Within HSE06 + spin-orbit coupling, free carriers (electrons) in tetragonal AuLaO (P4/nmm) is found to have an absolute Seebeck coefficient S(T = 600 K) at doping level N = 1e+18 cm⁻³ of -227 μV K⁻¹, an absolute Seebeck coefficient S(T = 600 K) at doping level N = 1e+19 cm⁻³ of -332 μV K⁻¹, an absolute Seebeck coefficient S(T = 600 K) at doping level N = 1e+20 cm⁻³ of -181 μV K⁻¹ and an absolute Seebeck coefficient S(T = 600 K) at doping level N = 1e+21 cm⁻³ of -29 μV K⁻¹.
Free carriers (electrons) in monoclinic YP5 (yttrium pentaphosphide) (P21/m) was studied in HSE06 + spin-orbit coupling, where its absolute Seebeck coefficient S(T = 600 K) at doping level N = 1e+18 cm⁻³ equals -504 μV K⁻¹, its absolute Seebeck coefficient S(T = 600 K) at doping level N = 1e+19 cm⁻³ equals -309 μV K⁻¹ and its absolute Seebeck coefficient S(T = 600 K) at doping level N = 1e+20 cm⁻³ equals -130 μV K⁻¹.
Holes in triclinic Bi2SrB4O10 (P-1) was studied in HSE06 + spin-orbit coupling, where its absolute Seebeck coefficient S(T = 600 K) at doping level N = 1e+18 cm⁻³ equals 737 μV K⁻¹, its absolute Seebeck coefficient S(T = 600 K) at doping level N = 1e+19 cm⁻³ equals 538 μV K⁻¹, its absolute Seebeck coefficient S(T = 600 K) at doping level N = 1e+20 cm⁻³ equals 339 μV K⁻¹ and its absolute Seebeck coefficient S(T = 600 K) at doping level N = 1e+21 cm⁻³ equals 133 μV K⁻¹.
Within r2SCAN + spin-orbit coupling, holes in BaHfOS2 (P4/mmm) is found to have an absolute Seebeck coefficient S(T = 600 K) at doping level N = 1e+18 cm⁻³ of 750 μV K⁻¹, an absolute Seebeck coefficient S(T = 600 K) at doping level N = 1e+19 cm⁻³ of 553 μV K⁻¹, an absolute Seebeck coefficient S(T = 600 K) at doping level N = 1e+20 cm⁻³ of 357 μV K⁻¹ and an absolute Seebeck coefficient S(T = 600 K) at doping level N = 1e+21 cm⁻³ of 178 μV K⁻¹.
Within r2SCAN + spin-orbit coupling, free carriers (electrons) in triclinic LiInI4O12 (P-1) is found to have an absolute Seebeck coefficient S(T = 600 K) at doping level N = 1e+18 cm⁻³ of -660 μV K⁻¹, an absolute Seebeck coefficient S(T = 600 K) at doping level N = 1e+19 cm⁻³ of -462 μV K⁻¹, an absolute Seebeck coefficient S(T = 600 K) at doping level N = 1e+20 cm⁻³ of -267 μV K⁻¹ and an absolute Seebeck coefficient S(T = 600 K) at doping level N = 1e+21 cm⁻³ of -95 μV K⁻¹.
Within HSE06 + spin-orbit coupling, free carriers (electrons) in rhombohedral InBi3O6 (R-3) is found to have an absolute Seebeck coefficient S(T = 600 K) at doping level N = 1e+18 cm⁻³ of -708 μV K⁻¹, an absolute Seebeck coefficient S(T = 600 K) at doping level N = 1e+19 cm⁻³ of -510 μV K⁻¹, an absolute Seebeck coefficient S(T = 600 K) at doping level N = 1e+20 cm⁻³ of -314 μV K⁻¹ and an absolute Seebeck coefficient S(T = 600 K) at doping level N = 1e+21 cm⁻³ of -136 μV K⁻¹.
Free carriers (electrons) in orthorhombic ZnMg2O3 (Cmc21) was studied in HSE06 + spin-orbit coupling, where its absolute Seebeck coefficient S(T = 600 K) at doping level N = 1e+18 cm⁻³ equals -446 μV K⁻¹, its absolute Seebeck coefficient S(T = 600 K) at doping level N = 1e+19 cm⁻³ equals -253 μV K⁻¹ and its absolute Seebeck coefficient S(T = 600 K) at doping level N = 1e+20 cm⁻³ equals -93 μV K⁻¹.
Holes in tetragonal BiLaOS2 was studied in HSE06 + spin-orbit coupling, where its absolute Seebeck coefficient S(T = 600 K) at doping level N = 1e+18 cm⁻³ equals 537 μV K⁻¹, its absolute Seebeck coefficient S(T = 600 K) at doping level N = 1e+19 cm⁻³ equals 374 μV K⁻¹, its absolute Seebeck coefficient S(T = 600 K) at doping level N = 1e+20 cm⁻³ equals 175 μV K⁻¹ and its absolute Seebeck coefficient S(T = 600 K) at doping level N = 1e+21 cm⁻³ equals 50 μV K⁻¹.
Within HSE06 + spin-orbit coupling, free carriers (electrons) in α-calcium pentafluoroaluminate (C2/c) is found to have an absolute Seebeck coefficient S(T = 600 K) at doping level N = 1e+18 cm⁻³ of -511 μV K⁻¹, an absolute Seebeck coefficient S(T = 600 K) at doping level N = 1e+19 cm⁻³ of -315 μV K⁻¹ and an absolute Seebeck coefficient S(T = 600 K) at doping level N = 1e+20 cm⁻³ of -136 μV K⁻¹.
Within r2SCAN + spin-orbit coupling, holes in rhombohedral TbRbS2 (R-3m) is found to have an absolute Seebeck coefficient S(T = 600 K) at doping level N = 1e+18 cm⁻³ of 639 μV K⁻¹, an absolute Seebeck coefficient S(T = 600 K) at doping level N = 1e+19 cm⁻³ of 442 μV K⁻¹, an absolute Seebeck coefficient S(T = 600 K) at doping level N = 1e+20 cm⁻³ of 255 μV K⁻¹ and an absolute Seebeck coefficient S(T = 600 K) at doping level N = 1e+21 cm⁻³ of 109 μV K⁻¹.
Holes in monoclinic La2O2(CO3) (lanthanum oxycarbonate) (C2/c) was studied in HSE06 + spin-orbit coupling, where its absolute Seebeck coefficient S(T = 600 K) at doping level N = 1e+18 cm⁻³ equals 728 μV K⁻¹, its absolute Seebeck coefficient S(T = 600 K) at doping level N = 1e+19 cm⁻³ equals 530 μV K⁻¹, its absolute Seebeck coefficient S(T = 600 K) at doping level N = 1e+20 cm⁻³ equals 332 μV K⁻¹ and its absolute Seebeck coefficient S(T = 600 K) at doping level N = 1e+21 cm⁻³ equals 137 μV K⁻¹.
Within r2SCAN + spin-orbit coupling, electrons in Ag2Bi2O2SeS (P4mm) (remark: The undoped crystal's own electrons and holes change the coefficient by 10 μV/K or more up to 10¹⁸ per cm³ at 600 K and up to 10¹⁹ at 900 K, and the second set's often at heavier doping and lower temperature too. Those values hang on the gap, and on giving electrons and holes the same relaxation time. r2SCAN usually makes a gap too narrow. HSE06 gives these bands a gap of 0.92 eV) is found to have an absolute Seebeck coefficient S(T = 600 K) at doping level N = 1e+18 cm⁻³ of -399 μV K⁻¹, an absolute Seebeck coefficient S(T = 600 K) at doping level N = 1e+19 cm⁻³ of -235 μV K⁻¹ and an absolute Seebeck coefficient S(T = 600 K) at doping level N = 1e+20 cm⁻³ of -102 μV K⁻¹.